Q: What does PBEsol give for rhombohedral PbSe4Zn3 (R3m, No. 160) (remark: without LO-TO splitting)?
A: The maximum zone-center phonon frequency (no LO-TO splitting) is 219 cm⁻¹.

Task: estimate the rVV10 result for 3R-Se2Ta (at a pressure of 4 GPa) (remark: without LO-TO splitting).
Answer: maximum zone-center phonon frequency (no LO-TO splitting) 246 cm⁻¹

Q: What does PET-OMat-S (machine-learned potential) give for orthorhombic AgSSb (Pnma, No. 62) (remark: without LO-TO splitting)?
A: The maximum zone-center phonon frequency (no LO-TO splitting) is 328 cm⁻¹.

Q: What does rVV10 give for monoclinic BiS6Sb3 (Cm, No. 8) (remark: without LO-TO splitting)?
A: The maximum zone-center phonon frequency (no LO-TO splitting) is 274 cm⁻¹.

Q: What does PET-MAD-S 1.6 (machine-learned potential) give for Na3Au3H4F2 (Cm) (remark: without LO-TO splitting)?
A: The maximum zone-center phonon frequency (no LO-TO splitting) is 2251 cm⁻¹.

Q: What does HSE06 give for hexagonal Ga3Pd2Sc3Si (P-62m, No. 189) (remark: without LO-TO splitting)?
A: The maximum zone-center phonon frequency (no LO-TO splitting) is 295 cm⁻¹.

Q: What does PBEsol give for rhombohedral Ca3S8SnSr3 (R-3m, No. 166) (remark: without LO-TO splitting)?
A: The maximum zone-center phonon frequency (no LO-TO splitting) is 268 cm⁻¹.

Task: estimate the r2SCAN result for tetragonal ordered Cs0.5Rb0.5CaAs0.5Sb0.5 (P4mm, No. 99) (remark: without LO-TO splitting).
Answer: maximum zone-center phonon frequency (no LO-TO splitting) 209 cm⁻¹